DFT results

When P substituting for As (site 2 of 2) in a sheet of As2S2Se (1 in 8) is calculated with WC (remark: doubtful), the IP is 5.3 eV.
We ran SCAN+rVV10 on a (100) slab of Cd1 Cu2 S4 Si1 [I-42m, no. 121] (13.5-Å-thick slab) and found that its CBM depth below vacuum is 5.0 eV.
We ran LDA on BaThP2O8 [C2/c] and found that its theoretical widest band gap in the vicinity of the Fermi level is 5.324 eV and its theoretical E<sub>gap</sub> (HOMO-LUMO) is 5.324 eV.
We ran r²SCAN on the neutral Zn vacancy (VZn) in Mg1 Sc2 Zn1 [P4mm, no. 99] (32-atom host supercell, chemical potentials taken from the elemental phases) and found that its formation enthalpy is 1.4 eV.
We ran SCAN+rVV10 on a slab model of the (100) surface of Sn1 Zr2 (around 8 angstroms thick, outermost tin swapped out for lead) and found that its electron work function is 4.0 eV.
We ran MACE-MPA-0 (machine-learned potential) on a (100) slab of Cu1 Ge2 Sr1 Zn1 [P4/nmm, no. 129] (4.3-Å-thick slab) and found that its E<sub>surf</sub> is 0.7 J/m².
We ran GGA-PBEsol on Al1 Au1 [I4/mcm, no. 140] and found that its cell volume per atom is 23 Å³/atom.
We ran r²SCAN on a (11-20) slab of Br1 Ca4 I1 N2 [R-3m, no. 166] (5.6-Å-thick slab) and found that its IP is 3.1 eV.
When the neutral Ti vacancy (VTi) in Mg2 O4 Ti1 [Pbam, no. 55] (supercell of 28 atoms) is calculated with GGA-PBEsol, the theoretical widest band gap in the vicinity of the Fermi level is 1.933 eV and the theoretical E<sub>gap</sub> (HOMO-LUMO) is 0.000 eV.
When Nb substituting for Mo in MoPd6Zn [P4/mmm] (1 in 4) is calculated with GAM, the N(E) within ~0.4 eV of E<sub>F</sub> is 0.644 states/eV per atom.
We ran WC on a (100) slab of Ga1 Ni1 V4 [Cmmm, no. 65] (7.8-Å-thick slab) and found that its electron work function is 4.2 eV.
We ran LDA on C5 Mo2 Ta4 [C2, no. 5] and found that its N(E) within ~0.4 eV of E<sub>F</sub> is 0.395 states/eV per atom.
When Al1 K1 S1 Te1 [I2<sub>1</sub>2<sub>1</sub>2<sub>1</sub>, no. 24] is calculated with PET-OMAD-S (machine-learned potential), the Hill shear modulus is 9.48 GPa, the Young's modulus (Voigt–Reuss–Hill average) is 25.21 GPa, the VRH Poisson's ratio is 0.330, the longitudinal acoustic velocity (polycrystalline average) is 3.468 km s⁻¹, the v<sub>t</sub> (polycrystal) is 1.746 km s⁻¹ and the θ<sub>D</sub> from the mean sound velocity is 187.3 K.
When Sb at the Te position (SbTe) (4-fold site) in Sn1 Te5 Tl2 [Fmmm, no. 69] (site fraction 1/20) is calculated with HSE (remark: doubtful: it includes the strain energy of another functional's geometry), the ΔE<sub>sub</sub> is 0.3 eV.
We ran PBEsol+DMFT on Ca4 Co4 Ge1 N2 Si1 [C2/m, no. 12] and found that its largest local d moment surviving at long times in the paramagnet is 0.228 Bohr magnetons, its largest instantaneous d-shell magnetic moment is 1.420 Bohr magnetons and its ratio of the quasiparticle effective mass to the band mass is 1.428.
We ran GGA-PBEsol on a (101) slab of ThCr2Si2-type BaRh<sub>2</sub>As<sub>2</sub> [I4/mmm, no. 139] (7.7-Å-thick slab) and found that its E<sub>surf</sub> is 0.9 J/m².